Ga DB backed by three As atoms near the In0.5Ga0.5As(110)/Al2O3 interface, 1.2 Å into the In0.5Ga0.5As from interface 1, the upper (110) face of In0.5Ga0.5As against Al2O3, total charge +1, reaction: Ga-H + H on an anion → bare Ga + H2 by HSE06 + transition-state theory with a kT/h prefactor (remark: one path at one site in one model; an end point may not be fully relaxed; not checked against measurements) => log10 of the zero-point-corrected forward rate per second (at 125 °C) -2.2, log10 of the zero-point-corrected forward rate per second (at 400 °C) 4.2
Si_2O≡Si dangling bond near the Si(001)/SiO2 interface, 1.2 Å into the Si from interface 1, total charge 0, reaction: Si-H → bare Si + H on a nearby anion by HISS + transition-state theory with a kT/h prefactor (remark: one path at one site in one model; the same calculation in HSE06 missed its lab check) => log10 of the zero-point-corrected forward rate per second (at 125 °C) -29.2, log10 of the zero-point-corrected forward rate per second (at 400 °C) -11.8
a Si dangling bond (backed by two Si and one O) near the interface of HfO2/SiO2 on Si(001) (model 2), 0.5 Å into the Si from interface 1, the upper (001) face of Si against SiO2, total charge 0, reaction: Si• + H2O → Si-OH + H by HISS + transition-state theory with a kT/h prefactor (remark: one path at one site in one model; the released atom ends up bonded, not free; not checked against measurements) => log10 of the zero-point-corrected forward rate per second (at 125 °C) 8.6, log10 of the zero-point-corrected forward rate per second (at 400 °C) 10.6, log10 of the zero-point-corrected reverse rate per second (at 125 °C) -15.3, log10 of the zero-point-corrected reverse rate per second (at 400 °C) -3.5
an O vacancy near the interface of SiO2 on the polar faces of 4H-SiC (model 3), 0.6 Å into the amorphous SiO2 from interface 2, the C face, (000-1), of 4H-SiC against SiO2, total charge 0, reaction: Si-C + H2 → Si-H + H-C by HSE06 + transition-state theory with a kT/h prefactor (remark: one path at one site in one model; may include a change elsewhere in the stack; not checked against measurements) => log10 of the zero-point-corrected forward rate per second (at 125 °C) -23.1, log10 of the zero-point-corrected forward rate per second (at 400 °C) -8.2, log10 of the zero-point-corrected reverse rate per second (at 125 °C) -15.3, log10 of the zero-point-corrected reverse rate per second (at 400 °C) -3.6
near-interface Ge dangling bond with three Ge–Si back bonds in the SiO2/unstrained Si0.75Ge0.25(001) system, 0.5 Å into the Si0.75Ge0.25 from interface 2, total charge 0, reaction: Ge• + H2O → Ge-OH + H by HISS + transition-state theory with a kT/h prefactor (remark: one path at one site in one model; the released atom ends up bonded, not free; not checked against measurements) => log10 of the zero-point-corrected forward rate per second (at 125 °C) -10.7, log10 of the zero-point-corrected forward rate per second (at 400 °C) -0.8
near-interface Ge dangling-bond defect backed by one Ge and two Si at SiO2 on relaxed Si0.25Ge0.75(001), 0.9 Å into the Si0.25Ge0.75 from interface 1, total charge 0, reaction: Ge-H + H2O → Ge-OH + H2 by RPBE + transition-state theory with a kT/h prefactor (remark: one path at one site in one model; an end point may not be fully relaxed; the reactants have a lower arrangement; not checked against measurements) => log10 of the zero-point-corrected forward rate per second (at 125 °C) -6.2, log10 of the zero-point-corrected forward rate per second (at 400 °C) 1.8
regular O atom near the interface of SiO2 on Si0.5Ge0.5(001) strained to Si, 0.1 Å into the Si0.5Ge0.5 from interface 2, total charge +1, reaction: H in a bond of the channel → H on the interface's O by r2SCAN + transition-state theory with a kT/h prefactor (remark: one path at one site in one model; more than one step, with one saddle converged; not checked against measurements) => log10 of the zero-point-corrected forward rate per second (at 125 °C) -6.1, log10 of the zero-point-corrected forward rate per second (at 400 °C) 1.9, log10 of the zero-point-corrected reverse rate per second (at 125 °C) -3.4, log10 of the zero-point-corrected reverse rate per second (at 400 °C) 3.5
N dangling bond (backed by three Ga) near the interface of HfO2 on GaN(0001), 1.2 Å into the GaN from interface 2, the N face, (000-1), of GaN against HfO2, total charge 0, reaction: N• + H2 → N-H + H by LC-ωPBE + transition-state theory with a kT/h prefactor (remark: one path at one site in one model; the released atom ends up bonded, not free; not checked against measurements) => log10 of the zero-point-corrected forward rate per second (at 125 °C) 9.7, log10 of the zero-point-corrected forward rate per second (at 400 °C) 11.2
Al2O3/Si(001) interface with a nearby oxygen vacancy, 2.8 Å into the amorphous Al2O3 from interface 1, the upper (001) face of Si against Al2O3, total charge 0, reaction: the O vacancy + H2 → 2 H on its cations by r2SCAN+rVV10 + transition-state theory with a kT/h prefactor (remark: one path at one site in one model; not checked against measurements) => log10 of the zero-point-corrected forward rate per second (at 125 °C) 4.4, log10 of the zero-point-corrected forward rate per second (at 400 °C) 8.1, log10 of the zero-point-corrected reverse rate per second (at 125 °C) -9.6, log10 of the zero-point-corrected reverse rate per second (at 400 °C) -0.2
regular silicon–oxygen bond near the interface of amorphous HfO2 deposited on amorphous SiO2 (model 2), 0.7 Å into the amorphous SiO2 from interface 1, total charge 0, reaction: Si-O + H2 → Si-H + H-O by RPBE + transition-state theory with a kT/h prefactor (remark: one path at one site in one model; an end point may not be fully relaxed; may include a change elsewhere in the stack; not checked against measurements) => log10 of the zero-point-corrected forward rate per second (at 125 °C) -23.8, log10 of the zero-point-corrected forward rate per second (at 400 °C) -8.6, log10 of the zero-point-corrected reverse rate per second (at 125 °C) 6.3, log10 of the zero-point-corrected reverse rate per second (at 400 °C) 9.3